First-principles data

rev-vdW-DF2//r²SCAN+rVV10 gives the reaction Mg* + 2 CH3OH(g) → Mg vacancy holding 2 H + Mg(OCH3)2(g) at a top Mg atom (originally bonded to 5 O) on clean MgO(100) slab (1.41 nm² supercell) (remark: r2SCAN+rVV10 missed its lab check on which materials etch) an overall reaction energy per atom removed of 2.66 eV.

HSE06 on r²SCAN geometries gives an O atom (bonded to 1 Ga and 2 Zn; 3.97 Å from the defect) at interstitial H (charge -1; as H on metal; nearest metals Ga at 1.6 Å, Zn at 2.0 Å, Zn at 2.1 Å, Zn at 3.2 Å and Zn at 3.3 Å) in a-InGaZnO (In:Ga:Zn = 1:3:6) (remark: such values missed their lab check; a learned potential made the glass; usually not the lowest form at this charge) a ¹⁷O QCC (C_Q) of 5.08 MHz.

RPBE//r²SCAN+rVV10 gives the removal of one surface atom as SiF4(g) on rearranged OH-terminated amorphous SiO2 with 4.1 OH/nm² replaced by F (1.45 nm² supercell) (remark: not checked against measurements; a rebuilt layer, which a real surface needn't reach; an upper bound; one patch of a glass that a learned potential made) a removal energy at the easiest site found, with any ligands taken from the surface of 7.18 eV.

PBEsol + non-self-consistent spin-orbit coupling on rescaled r²SCAN geometries gives a free-standing 0.67 nm thick (110) film of W (space group Im-3m) (3 atomic layers, with 7 O atoms/nm² adsorbed in an ordered layer on the top face, 300 K, current along [1-1-1]) (remark: not checked against measurements) a G_ball/W (ΔE_F = -0.2 eV) of 7.82 G₀/nm, a G_ball/W (ΔE_F = -0.1 eV) of 7.49 G₀/nm, a G_ball/W (ΔE_F = +0.1 eV) of 8.34 G₀/nm and a G_ball/W (ΔE_F = +0.2 eV) of 8.86 G₀/nm.

harmonic transition-state theory on RPBE//rev-vdW-DF2 gives the PtF3* → PtF2* + F* step on the Si-terminated PtSi(011) slab (axes b < a < c) a log₁₀ of the forward rate constant k_f (s⁻¹) at 200 °C of 13.0, a log₁₀ of the forward rate constant k_f (s⁻¹) at 300 °C of 13.0, a log₁₀ of the forward rate constant k_f (s⁻¹) at 400 °C of 13.0 and a log10 of the site-normalized backward rate constant in s⁻¹ at unit coverages, 300 °C of 1.7.

RPBE gives an Au substitutional on Al (Au_Al) in C16 CuAl2 (remark: not checked against measurements) a trace of the relaxation volume tensor of 1.7 Å³, a slope of the defect formation energy versus biaxial strain in the (001) plane (tensile positive) of -50 meV/% and a strain coefficient of the formation energy for uniaxial stress along [100], tension positive of -16 meV/%.

harmonic transition-state theory on rev-vdW-DF2 gives the fragmentation of surface-bound Ti(N(CH3)2) into adsorbed atomic titanium and adsorbed N(CH3)2 on the aluminum-terminated Al3Ti(110) facet (remark: this method missed its lab check on barriers; the program warned about an electronic state) a log₁₀ of the forward rate constant k_f (s⁻¹) at 200 °C of 3.6, a log₁₀ of the forward rate constant k_f (s⁻¹) at 300 °C of 5.2, a log₁₀ of the forward rate constant k_f (s⁻¹) at 400 °C of 6.3 and a log10 of the site-normalized backward rate constant in s⁻¹ at unit coverages, 300 °C of 9.3.

HSE06 predicts that Er on B's site in h-BN (space group P63/mmc) has a highest stable charge state of 1 e and a lower end of the stable charge-state range of -1 e.

r2SCAN predicts that a free-standing 0.95 nm diameter [100] nanowire of RhAl (space group Pm-3m) (16 atoms per repeat, as Al8Rh8, 300 K, current along the wire, by projection on atomic spheres) has a relative contribution of under-coordinated atoms to the ballistic conductance of 78.0 %.

ωB97X-D3(BJ) predicts that gaseous Zr(NH2)4⁺ (doublet, cation of: tetraamidozirconium) has a minimum center–ligand bond length r(Zr–N) of 2.001 Å, a maximum centre-to-ligand Zr–N distance of 2.278 Å, a smallest N–Zr–N bond angle of 94 degrees and a ∠(N–Zr–N)_max of 117 degrees.

r2SCAN gives intergranular diffusion of Cd along the Σ9 (221)[1-10] symmetric tilt boundary in fcc Cu (remark: this method missed its lab check) an energy of the segregated solute minus that at its most stable site in bulk Cu of -0.41 eV.

r²SCAN+rVV10 predicts that a surface Si atom (bonded to 3 Si, and to Cl of the adsorbate; 0.4 Å below the adsorbate-free surface's top heavy atom; one of 2 alike) beside intact adsorbed AlCl3 on bare Si(100) in the p(2×2) buckled-dimer reconstruction (coverage 0.85 × 10¹⁴ cm⁻²) has a shortest Si–Si bond of 2.36 Å, an upper end of the Si–Si bond-length range of 2.40 Å and a d(Si–Cl_ads) of 2.38 Å.

r2SCAN predicts that one additional B atom incorporated in an amorphous MoN matrix (in one cell, at the most stable site, with nearby atoms N 1.42, N 1.44, N 1.48, Mo 2.41, Mo 2.55, Mo 2.66 Å away, without zero-point energy) (remark: not checked against measurements; a learned potential made the glass) has a solution energy at the most stable site (per atom, from α-rhombohedral B) of -0.91 eV.

r2SCAN predicts that interstitial C in monoclinic HfO2 (space group P21/c) (net spin 0 μB at charge +2 and 1 μB at charge +1) (remark: the host also self-traps holes; such barriers missed their lab check, and real ones can be far lower) has a ΔE_b for hole capture, q = +1 (classical, from potential energy curves along the configuration coordinate) of 0.22 eV and a non-radiative hole-capture barrier by Marcus theory, starting from charge state +1 of 0.29 eV.

rev-vdW-DF2 gives atomic P on the Si-terminated tetragonal MoSi2(112) surface (1.2 × 10¹⁴ P atoms/cm², lowest-energy position) a vibrational wavenumber of P in the frozen host (lowest of its three modes) of 183 1/cm, a middle of three vibrational eigenfrequencies with only the P atom free to move of 300 1/cm and a wavenumber ν̃ of the highest of three localised phosphorus vibrations in a static lattice of 350 1/cm.

r²SCAN-D4//ωB97X-D3(BJ) predicts that the NiCl2···Si2H6 precursor complex on the gas-phase oxidative-addition pathway to Ni(SiH3)2Cl2 (multiplicity = 3) (remark: not checked against measurements) has a H_rel (298 K, separated reactants as zero) of -40.6 kJ mol⁻¹.

PBEsol gives the Σ61 (11 1 0)[001] symmetric tilt grain boundary in bcc Mo (remark: not checked against measurements; may depend on the cell's size) a separation energy of 5.84 J m-2.

HSE06 on r²SCAN geometries predicts that an O atom (bonded to 1 In, 1 Ga and 1 Zn; to 2 In, 1 Ga and 1 Zn without the defect; 2.63 Å from the defect) at an O vacancy (charge +2; the missing O was bonded to 1 In, 1 Ga and 2 Zn; nearest metals In at 2.4 Å, Zn at 2.4 Å, Ga at 2.6 Å, Zn at 3.0 Å and Zn at 3.2 Å) in InGaZnO4 quenched into the amorphous state at 270 K ps⁻¹ (remark: such values missed their lab check; a learned potential made the glass) has a ¹⁷O QCC (C_Q) of 5.19 MHz.

PBE0-D3(BJ)//ωB97X-D3(BJ) gives the gas-phase dissociation MoCl4(NEtMe) → MoCl3(NEtMe) + Cl (remark: not checked against measurements) a D_0 of 2.34 eV.

r²SCAN ΔSCF on r²SCAN+rVV10 geometries gives a C atom (in C13H17HfO; bonded to 3 H and C; C-C 1.50 Å) of the adsorbed product of the step O-H* + Hf(MeCp)2Me(OMe) → O-Hf(MeCp)2(OMe)* + CH4 on hydroxylated α-Al2O3(0001) termination with 15.3 μ-OH/nm² (coverage 0.73 × 10¹⁴ cm⁻²) (remark: not checked against measurements; the product may have lower forms) a core-level C 1s binding-energy shift (relative to C bonded to 3 H and C in gaseous Hf(MeCp)2Me(OMe)) of -1.19 eV, an initial-state part of the C 1s shift (relative to C bonded to 3 H and C in gaseous Hf(MeCp)2Me(OMe)) of -0.40 eV and a final-state (screening) part of the C 1s shift (relative to C bonded to 3 H and C in gaseous Hf(MeCp)2Me(OMe)) of -0.79 eV.

B3LYP-D4/C-PCM gives the aqueous oxidation of the In-As bond of InCl2(H2O)-AsH2 (a cluster model of InAs) by Br2 (3 further explicit waters, etchant at 1 mol/L, one-step oxidation) (remark: this method missed its lab check; rough, as its top isn't a saddle; the metal has fewer neighbors than in many solids, so may react far more easily than its film; the metal may hold too few waters; ωB97M-V's barriers on metals are below measured ones) a Gibbs free energy increase at 25 °C between the two points that define the ωB97M-V barrier of 10.6 kJ mol⁻¹.

r2SCAN gives C diffusion in bulk hcp Ru (remark: this method missed its lab check) a migration barrier of the interstitial C of 1.46 eV.

r2SCAN gives heavily arsenic-doped 3C-SiC (F-43m) with 1.56% carbon-site substitution (7.6×10²⁰ cm⁻³) (non-SOC calculation, ordered array of neutral impurities, host at its undoped r2SCAN lattice constants) (remark: not checked against measurements) a Fermi level position above the CBM (pristine host, same electron density, compensating jellium) of 0.422 eV.

ωB97M-V//ωB97X-D3(BJ) predicts that the gas-phase dissociative ionization e⁻ + Si(iBu)F2 → SiF2 + iBu⁺ (rearranged) + 2 e⁻ (remark: not checked against measurements; unsure, as CCSD(T) disagrees) has a 0 K thermochemical limit for the reaction of 7.85 eV.

ωB97M-V//ωB97X-D3(BJ) predicts that gaseous BH(NCO) (name: hydrido(isocyanato)boron) (remark: not checked against measurements; a ground state's spin is unsure) has an AEA of 0.67 eV.

HSE06-D3(BJ)//r²SCAN+rVV10 gives the reaction N-H* + N-Hf(NH2)3* → (N)2Hf(NH2)2* + NH3 (condensation; following N-H* + HfCl4 → N-HfCl3* + HCl and then N-HfCl3* + NH3 → N-HfCl2(NH2)* + HCl and then N-HfCl2(NH2)* + NH3 → N-HfCl(NH2)2* + HCl and then N-HfCl(NH2)2* + NH3 → N-Hf(NH2)3* + HCl; the grafted Hf is bonded to one NH and one NH2 of the surface) on AlN(10-10) fully covered by NH2 on the top Al sites and H on the top N sites, one per site (0.93 nm² supercell) (remark: not checked against measurements) an overall reaction energy, products separated of 1.45 eV, a reaction energy to the separated products at the best site found of -0.30 eV, a ΔE_r to the adsorbed product state, prior to desorption of 0.21 eV and a ΔE_des of the gaseous product of 1.25 eV.

ωB97X-D3(BJ) gives an intermediate of the gas-phase protolysis Pt(MeCp)(CH3)3 + HCOOH → Pt(HCOO)(MeCp)(CH3)2 + CH4 (spin multiplicity 1, reacting bonds limited to the existing Pt-C and the new H-C) an entropy difference ΔS vs. free reactants (298 K, 1 bar) of -167.7 J/(mol K), a bond length d_Pt–H of the additional bond between the two reacting species of 1.90 Å, a Pt–H Mayer BO (additional inter-reactant bond) of 0.19 and a net Hirshfeld charge on the first reactant moiety of 0.62 e.

scalar-relativistic r²SCAN predicts that the magnesium–lanthanum neutral-atom pair in isolation (lowest-energy state found, classical scattering from the repulsive branch, as a function of c.m. collision energy) (remark: not checked against measurements) has an elastic momentum-transfer cross section Q_m at 100 eV of 4.30 Å², an elastic momentum-transfer cross section Q_m at 300 eV of 2.35 Å², an elastic momentum-transfer cross section Q_m at 1000 eV of 1.17 Å² and an elastic momentum-transfer cross section Q_m at 3000 eV of 0.555 Å².

r2SCAN predicts that polar orthorhombic (Pca21) ZrO2 with Ca on 3.12% of the cation sites and Mo on 3.12% of the cation sites (stress-free, one quasi-random Zr30CaMoO64 cell, uniform polarization reversal with oxygen crossing the cation planes, through Pbcm) (remark: not checked against measurements) has an activation barrier for ferroelectric switching of 140.1 meV per formula unit, an energy of the switched state referenced to the as-built state, dopants staying on the same sites of -0.3 meV per formula unit and a half of the polarisation reversal 2P_s along the c-axis of 71.2 μC/cm2.

r²SCAN molecular dynamics gives one impact of a neutral 14.3 eV Xe atom on clean (111) surface of platinum (θ_i = 45° from the normal, impact parameters b_1 = 1.31 Å and b_2 = 1.61 Å (both top-layer Pt), T_s = 0 K) (remark: not checked against measurements; one trajectory, not a mean) a kinetic energy of the scattered Xe of 7.86 eV, a Xe energy retention on reflection of 54.9 %, a θ_f (scattered Xe, from normal) of 55 degrees and an angle between the incoming and outgoing velocity vectors of the reflected xenon of 81 degrees.

HSE06 on r²SCAN geometries predicts that an O atom (bonded to 2 In and 2 Zn; 2.78 Å from the defect) at interstitial H (charge -1; as H on metal; nearest metals In at 1.8 Å, In at 2.3 Å, In at 2.4 Å, Zn at 2.7 Å and In at 3.4 Å) in a-InGaZnO (In:Ga:Zn = 5:1:3) (remark: such values missed their lab check; a learned potential made the glass; usually not the lowest form at this charge; includes a lasting rearrangement of the glass) has a ¹⁷O QCC (C_Q) of 1.06 MHz.

B2GP-PLYP-D3(BJ)//ωB97X-D3(BJ) gives gaseous POI (name: iodooxophosphorus) (remark: not checked against measurements) a vertical IP of 10.03 eV, an adiabatic IP of 9.59 eV, a VEA of 1.36 eV, an AEA of 1.73 eV and a VDE (anion) of 1.88 eV.